First-principles data

r2SCAN+rVV10 gives RbAgHfTe3 [P21/m] a volumetric mass density of 6.57 g/cm3, a ΔE vs. competing phases of -17 meV per atom and an E_coh of 3.94 eV per atom.
r2SCAN+rVV10 predicts that SSb2Se2 [R-3m, No. 166] has a volumetric mass density of 5.50 g/cm3, a ΔE vs. competing phases of 24 meV per atom and an E_coh of 3.09 eV per atom.
r²SCAN predicts that Ba2LuNbO6 [Fm-3m] has a volumetric mass density of 7.19 g/cm3, a ΔE vs. competing phases of -85 meV per atom and an E_coh of 6.60 eV per atom.
r2SCAN+rVV10 gives clinohedrite (CaZnSiO4·H2O) a volumetric mass density of 3.39 g/cm3, a ΔE vs. competing phases of -9 meV per atom and an E_coh of 5.09 eV per atom. Experimentally, it has a density of 3.33 g/cm³ (clinohedrite, specific gravity of mineral).
r2SCAN+rVV10 gives MnP-type ZrTe [Pnma] a volumetric mass density of 7.42 g/cm3, a ΔE vs. competing phases of 32 meV per atom, an E_coh of 5.28 eV per atom and a DOS at the Fermi level of 0.37 per eV per atom.
r²SCAN gives Rh2Sn5 [C2/c, No. 15] a volumetric mass density of 8.80 g/cm3, a ΔE vs. competing phases of 92 meV per atom, an E_coh of 4.14 eV per atom and a DOS at the Fermi level of 0.41 per eV per atom.
r2SCAN+U predicts that Cu2NiO3 [Pmmn] has a volumetric mass density of 6.61 g/cm3 and a ΔE vs. competing phases of 32 meV per atom.
r²SCAN gives SrAl2O4 [P21] a volumetric mass density of 3.56 g/cm3, a ΔE vs. competing phases of -7 meV per atom and an E_coh of 6.23 eV per atom.
r²SCAN gives B2O3-I a volumetric mass density of 2.52 g/cm3, a ΔE vs. competing phases of -1284 meV per atom and an E_coh of 6.72 eV per atom. Experiment gives it a density of 2.56 g/cm³ (B2O3-I (hexagonal)) and a cohesive energy of 6.4718 eV per atom (hexagonal, 0 K).
r2SCAN+rVV10 predicts that As2Ca2Hg [Cmc21, No. 36] has a volumetric mass density of 5.74 g/cm3, a ΔE vs. competing phases of 0 meV per atom and an E_coh of 3.29 eV per atom.
r²SCAN gives O7Sr3Zr2 [Ccce, No. 68] a volumetric mass density of 5.22 g/cm3, a ΔE vs. competing phases of 16 meV per atom and an E_coh of 6.53 eV per atom.
r²SCAN predicts that As4Mn3Rh [Pm, No. 6] has a volumetric mass density of 7.50 g/cm3 and an E_coh of 3.69 eV per atom.